Computed values

According to PBEsol, platinum cobalt silicide (PtCo3Si4) (space group Amm2) (applied [100]–[001] shear of +1.12%) has a magnetic moment of 0.17 Bohr magnetons per atom.
At the PBE level, Ni (space group Im-3m) shows a magnetic moment of 0.55 Bohr magnetons per atom. Measurements on Ni (bcc, Im-3m) find a saturation moment per atom of 0.52 μB (film under 3.5 nm thick on GaAs(001)).
At the PBEsol level, ThDy (space group Pm-3m) (remark: not the ground state) shows a magnetic moment of 2.23 Bohr magnetons per atom.
According to r2SCAN, chromium vanadium sulfide (CrVS4) (space group P-6m2) (applied [11-20]–[0001] shear of +6.75%) has a magnetic moment of 0.15 Bohr magnetons per atom.
At the PBEsol0 level, spinel nickel germanate (+1.5% (001) biaxial strain, out-of-plane dimension fixed) shows a magnetic moment of 0.57 Bohr magnetons per atom.
At the r2SCAN level, scandium titanium iron oxide (ScTi2FeO6) (space group R3) shows a magnetic moment of 0.30 Bohr magnetons per atom.
At the PBE+U level, silver cobalt oxide (Ag5CoO4) (space group Pmn21) shows a magnetic moment of 0.00 Bohr magnetons per atom.
At the revPBE level, CoAg (space group P-6m2) shows a magnetic moment of 0.90 Bohr magnetons per atom.
According to optB86b-vdW, the Cr-Fe-Ni-Cu compound CrFeNiCu (space group P4mm) has a magnetic moment of 0.63 Bohr magnetons per atom.
At the PW91 level, hafnium chromium nitride (Hf2CrN3) (space group P-3m1) (remark: not the ground state) shows a magnetic moment of 0.34 Bohr magnetons per atom.
At the PBE+D3(BJ) level, NbMo2VS8 (space group P-6m2) shows a magnetic moment of 0.07 Bohr magnetons per atom.
According to r2SCAN, the Co-Ag compound Co3Ag (space group P-6m2) (with the lattice vectors of Co3Pd) has a magnetic moment of 1.32 Bohr magnetons per atom.
At the PBEsol level, spinel MnTi2O4 (+1.5% strain along [110], no Poisson relaxation) shows a magnetic moment of 0.53 Bohr magnetons per atom.
At the r2SCAN level, MnTiO3 (space group R3c) (remark: not the ground state) shows a magnetic moment of 1.00 Bohr magnetons per atom.
According to r2SCAN, calcite-type ferric borate (space group R-3c) has a magnetic moment of 0.00 Bohr magnetons per atom.
According to optB88-vdW, the Co-Cu compound CoCu (space group P3m1) (-1.5% (0001) biaxial strain) has a magnetic moment of 0.76 Bohr magnetons per atom.
According to PBEsol, chromium mononitride (space group I4/mmm) has a magnetic moment of 0.00 Bohr magnetons per atom.
According to TPSS, the Co-Ni-Al compound Co4NiAl5 (space group P4/m) has a magnetic moment of 0.15 Bohr magnetons per atom.
According to PBE, Fe2CoMn (space group R3m) (-1.5% biaxial strain in the (0001) plane, other dimensions held) (remark: doubtful) has a magnetic moment of 0.87 Bohr magnetons per atom.
At the PBE level, the Co-Sn compound Co3Sn2 (space group R-3m) (+4.5% (0001) biaxial strain, out-of-plane dimension fixed) shows a magnetic moment of 0.36 Bohr magnetons per atom.
At the PBEsol level, the Fe-Co-Pd-Au compound Fe3CoPdAu (space group Amm2) shows a magnetic moment of 1.70 Bohr magnetons per atom.
According to HSE06, copper chromium hafnium selenide (CuCrHfSe4) (space group P2/m) (+2% strain along [001], no Poisson relaxation) has a magnetic moment of 0.43 Bohr magnetons per atom.
According to PBE+U, SnNiC2O6 (space group R-3) has a magnetic moment of 0.20 Bohr magnetons per atom.
According to PBEsol, the Fe-Co compound Fe4Co (space group Fmmm) (-1.5% axial strain in the [100] direction) has a magnetic moment of 2.18 Bohr magnetons per atom.